First-principles data

Within HSE06 on r²SCAN geometries, an O vacancy (charge +1; the missing O was bonded to 4 Zn; nearest metals Zn at 1.9 Å, Zn at 1.9 Å, Zn at 2.0 Å, Zn at 2.4 Å and Zn at 3.4 Å) in amorphous In-Zn oxide (In:Zn = 1:2) (remark: not checked against measurements; a learned potential made the glass; it may ionize in a larger cell; this form is never the stable one in HSE06) is found to have an rms EPR linewidth ΔB_rms (whole pattern, In, Ga and H hyperfine structure) of 15.3 mT, a residual In, Ga and H hyperfine-induced ESR width without the dominant nucleus (SD of the full spectrum about its centre) of 13.5 mT and a spin participation ratio (as a fraction of a cell of about 160 atoms) of 0.091.

Within LAK on r²SCAN geometries, an O vacancy holding one H (charge 0; as H on metal; the missing O was bonded to 1 In and 3 Zn; nearest metals Zn at 1.9 Å, Zn at 2.0 Å, In at 2.2 Å, Zn at 2.2 Å and Zn at 3.1 Å) in a-In–Ga–Zn–O with cation ratio In:Ga:Zn = 5:1:6 (remark: not checked against measurements; a learned potential made the glass; it may ionize in a larger cell; this form is never the stable one in HSE06) is found to have an rms EPR linewidth ΔB_rms (whole pattern, In, Ga and H hyperfine structure) of 36.4 mT, a residual In, Ga and H hyperfine-induced ESR width without the dominant nucleus (SD of the full spectrum about its centre) of 26.6 mT and a spin participation ratio (as a fraction of a cell of about 160 atoms) of 0.096.

Within HSE06 on r²SCAN geometries, an O vacancy (charge +1; the missing O was bonded to 3 In; nearest metals In at 1.9 Å, In at 2.0 Å, In at 2.2 Å, Zn at 3.1 Å and In at 3.2 Å) in amorphous InGaZnO4 (remark: not checked against measurements; a learned potential made the glass; it may ionize in a larger cell; this form is never the stable one in HSE06) is found to have an rms EPR linewidth ΔB_rms (whole pattern, In, Ga and H hyperfine structure) of 320.9 mT, a residual In, Ga and H hyperfine-induced ESR width without the dominant nucleus (SD of the full spectrum about its centre) of 48.1 mT and a spin participation ratio (as a fraction of a cell of about 170 atoms) of 0.047.

An O vacancy (charge +1; the missing O was bonded to 4 Zn; nearest metals Zn at 1.7 Å, Zn at 1.9 Å, Zn at 2.1 Å, Zn at 2.5 Å and Zn at 3.4 Å) in non-crystalline Ga-Zn oxide of metal composition Ga:Zn = 1:5 was studied in LAK on r²SCAN geometries (remark: not checked against measurements; a learned potential made the glass; this form is never the stable one in HSE06), where its rms EPR linewidth ΔB_rms (whole pattern, In, Ga and H hyperfine structure) equals 0.2 mT, its residual In, Ga and H hyperfine-induced ESR width without the dominant nucleus (SD of the full spectrum about its centre) equals 0.1 mT and its spin participation ratio (as a fraction of a cell of about 150 atoms) equals 0.072.

Within DFT-r2SCAN, an O vacancy (charge +1; the missing O was bonded to 1 Ga and 3 Zn; nearest metals Ga at 1.8 Å, Zn at 1.9 Å, Zn at 2.3 Å, Zn at 2.7 Å and Zn at 3.0 Å) in a-In–Ga–Zn–O with cation ratio In:Ga:Zn = 1:3:6 (remark: not checked against measurements; a learned potential made the glass; this form is never the stable one in HSE06) is found to have an rms EPR linewidth ΔB_rms (whole pattern, In, Ga and H hyperfine structure) of 43.3 mT, a residual In, Ga and H hyperfine-induced ESR width without the dominant nucleus (SD of the full spectrum about its centre) of 8.2 mT and a spin participation ratio (as a fraction of a cell of about 150 atoms) of 0.060.

Within HSE06 on r²SCAN geometries, an O vacancy (charge +1; the missing O was bonded to 1 In, 1 Ga and 1 Zn; nearest metals Ga at 1.9 Å, Zn at 2.3 Å, In at 2.6 Å, Zn at 3.0 Å and In at 3.5 Å) in a-In–Ga–Zn–O with cation ratio In:Ga:Zn = 4:2:3 (remark: not checked against measurements; a learned potential made the glass; it may ionize in a larger cell; this form is never the stable one in HSE06) is found to have an rms EPR linewidth ΔB_rms (whole pattern, In, Ga and H hyperfine structure) of 117.6 mT, a residual In, Ga and H hyperfine-induced ESR width without the dominant nucleus (SD of the full spectrum about its centre) of 17.5 mT and a spin participation ratio (as a fraction of a cell of about 170 atoms) of 0.023.

An O vacancy holding one H (charge 0; as H on metal; the missing O was bonded to 3 Ga; nearest metals Ga at 1.4 Å, Ga at 1.8 Å, Ga at 2.6 Å, Ga at 3.4 Å and Ga at 3.5 Å) in Ga2O3 in the amorphous state was studied in LAK on r²SCAN geometries (remark: not checked against measurements; a learned potential made the glass; this form is never the stable one in HSE06), where its rms EPR linewidth ΔB_rms (whole pattern, In, Ga and H hyperfine structure) equals 89.2 mT, its residual In, Ga and H hyperfine-induced ESR width without the dominant nucleus (SD of the full spectrum about its centre) equals 13.1 mT and its spin participation ratio (as a fraction of a cell of about 180 atoms) equals 0.033.

An O vacancy holding one H (charge 0; as H on metal; the missing O was bonded to 1 In and 2 Ga; nearest metals In at 1.8 Å, Ga at 1.9 Å, Ga at 2.4 Å, Zn at 2.8 Å and In at 3.0 Å) in a-In–Ga–Zn–O with cation ratio In:Ga:Zn = 2:3:1 was studied in HSE06 on r²SCAN geometries (remark: not checked against measurements; a learned potential made the glass; this form is never the stable one in HSE06), where its rms EPR linewidth ΔB_rms (whole pattern, In, Ga and H hyperfine structure) equals 134.3 mT, its residual In, Ga and H hyperfine-induced ESR width without the dominant nucleus (SD of the full spectrum about its centre) equals 64.8 mT and its spin participation ratio (as a fraction of a cell of about 170 atoms) equals 0.049.

Within LAK on r²SCAN geometries, interstitial H (charge 0; as H on metal; nearest metals Zn at 1.8 Å, Zn at 1.9 Å, Zn at 2.6 Å, Ga at 2.6 Å and Zn at 3.0 Å) in a-In–Ga–Zn–O with cation ratio In:Ga:Zn = 2:1:3 (remark: not checked against measurements; a learned potential made the glass; the structure isn't a minimum in HSE06; this form is never the stable one in HSE06) is found to have an rms EPR linewidth ΔB_rms (whole pattern, In, Ga and H hyperfine structure) of 17.0 mT, a residual In, Ga and H hyperfine-induced ESR width without the dominant nucleus (SD of the full spectrum about its centre) of 3.9 mT and a spin participation ratio (as a fraction of a cell of about 160 atoms) of 0.041.

An O vacancy (charge +1; the missing O was bonded to 2 Ga and 1 Zn; nearest metals Ga at 1.7 Å, Ga at 2.2 Å, Ga at 3.1 Å, Zn at 3.3 Å and Zn at 3.4 Å) in a-In–Ga–Zn–O with cation ratio In:Ga:Zn = 1:1:2 was studied in LAK on r²SCAN geometries (remark: not checked against measurements; a learned potential made the glass; this form is never the stable one in HSE06), where its rms EPR linewidth ΔB_rms (whole pattern, In, Ga and H hyperfine structure) equals 67.0 mT, its residual In, Ga and H hyperfine-induced ESR width without the dominant nucleus (SD of the full spectrum about its centre) equals 30.9 mT and its spin participation ratio (as a fraction of a cell of about 160 atoms) equals 0.052.

Within LAK on r²SCAN geometries, an O vacancy holding one H (charge 0; as H on metal; the missing O was bonded to 3 Ga; nearest metals Ga at 1.9 Å, Ga at 1.9 Å, Ga at 2.0 Å, Ga at 3.3 Å and Ga at 3.3 Å) in amorphous In-Ga-Zn oxide (In:Ga:Zn = 1:3:2) (remark: not checked against measurements; a learned potential made the glass; it may ionize in a larger cell; this form is never the stable one in HSE06) is found to have an rms EPR linewidth ΔB_rms (whole pattern, In, Ga and H hyperfine structure) of 155.5 mT, a residual In, Ga and H hyperfine-induced ESR width without the dominant nucleus (SD of the full spectrum about its centre) of 28.6 mT and a spin participation ratio (as a fraction of a cell of about 170 atoms) of 0.025.

Within DFT-r2SCAN, interstitial H (charge 0; as H on metal; nearest metals Zn at 1.8 Å, Ga at 2.5 Å, Ga at 2.9 Å, Ga at 3.0 Å and Ga at 3.1 Å) in a-In–Ga–Zn–O with cation ratio In:Ga:Zn = 1:2:1 (remark: not checked against measurements; a learned potential made the glass; this form is never the stable one in HSE06) is found to have an rms EPR linewidth ΔB_rms (whole pattern, In, Ga and H hyperfine structure) of 20.3 mT, a residual In, Ga and H hyperfine-induced ESR width without the dominant nucleus (SD of the full spectrum about its centre) of 3.5 mT and a spin participation ratio (as a fraction of a cell of about 170 atoms) of 0.027.

Within DFT-r2SCAN, an O vacancy (charge +1; the missing O was bonded to 2 In and 2 Zn; nearest metals In at 1.8 Å, Zn at 2.3 Å, In at 2.6 Å, Zn at 3.2 Å and Zn at 3.3 Å) in non-crystalline In-Zn oxide of metal composition In:Zn = 1:3 (remark: not checked against measurements; a learned potential made the glass; it may ionize in a larger cell; this form is never the stable one in HSE06) is found to have an rms EPR linewidth ΔB_rms (whole pattern, In, Ga and H hyperfine structure) of 410.9 mT, a residual In, Ga and H hyperfine-induced ESR width without the dominant nucleus (SD of the full spectrum about its centre) of 17.2 mT and a spin participation ratio (as a fraction of a cell of about 150 atoms) of 0.051.

An O vacancy (charge +1; the missing O was bonded to 2 In and 1 Ga; nearest metals Ga at 2.0 Å, In at 2.3 Å, In at 2.7 Å, Zn at 3.6 Å and Ga at 3.8 Å) in a-In–Ga–Zn–O with cation ratio In:Ga:Zn = 10:1:1 was studied in LAK on r²SCAN geometries (remark: not checked against measurements; a learned potential made the glass; this form is never the stable one in HSE06), where its rms EPR linewidth ΔB_rms (whole pattern, In, Ga and H hyperfine structure) equals 82.2 mT, its residual In, Ga and H hyperfine-induced ESR width without the dominant nucleus (SD of the full spectrum about its centre) equals 41.1 mT and its spin participation ratio (as a fraction of a cell of about 180 atoms) equals 0.041.

Within DFT-r2SCAN, an O vacancy (charge +1; the missing O was bonded to 2 Ga and 2 Zn; nearest metals Zn at 1.7 Å, Ga at 1.8 Å, Ga at 2.2 Å, Zn at 2.9 Å and Ga at 3.6 Å) in amorphous Ga-Zn oxide (Ga:Zn = 1:2) (remark: not checked against measurements; a learned potential made the glass; this form is never the stable one in HSE06) is found to have an rms EPR linewidth ΔB_rms (whole pattern, In, Ga and H hyperfine structure) of 43.1 mT, a residual In, Ga and H hyperfine-induced ESR width without the dominant nucleus (SD of the full spectrum about its centre) of 1.8 mT and a spin participation ratio (as a fraction of a cell of about 160 atoms) of 0.058.

Within HSE06 on r²SCAN geometries, an O vacancy (charge +1; the missing O was bonded to 3 Ga; nearest metals Ga at 1.8 Å, Ga at 1.9 Å, Ga at 2.5 Å, Zn at 3.1 Å and Ga at 3.4 Å) in non-crystalline Ga-Zn oxide of metal composition Ga:Zn = 5:1 (remark: not checked against measurements; a learned potential made the glass; this form is never the stable one in HSE06) is found to have an rms EPR linewidth ΔB_rms (whole pattern, In, Ga and H hyperfine structure) of 81.3 mT, a residual In, Ga and H hyperfine-induced ESR width without the dominant nucleus (SD of the full spectrum about its centre) of 21.3 mT and a spin participation ratio (as a fraction of a cell of about 170 atoms) of 0.033.

An O vacancy (charge +1; the missing O was bonded to 4 In; nearest metals In at 2.1 Å, In at 2.2 Å, In at 2.5 Å, In at 2.6 Å and In at 3.6 Å) in amorphous In-Ga-Zn oxide (In:Ga:Zn = 3:1:1) was studied in HSE06 on r²SCAN geometries (remark: not checked against measurements; a learned potential made the glass; the structure isn't a minimum in HSE06; this form is never the stable one in HSE06), where its rms EPR linewidth ΔB_rms (whole pattern, In, Ga and H hyperfine structure) equals 279.6 mT, its residual In, Ga and H hyperfine-induced ESR width without the dominant nucleus (SD of the full spectrum about its centre) equals 167.0 mT and its spin participation ratio (as a fraction of a cell of about 170 atoms) equals 0.049.